DFT results

- La5SnTe4 (#87): r2SCAN meta-GGA unit-cell edge length a 10.32 angstrom, c 6.512 angstrom, mass per unit volume 6.333 g/cm3, average nearest-neighbour interatomic distance 3.228 angstrom, minimum atomic pair distance r_min 3.199 angstrom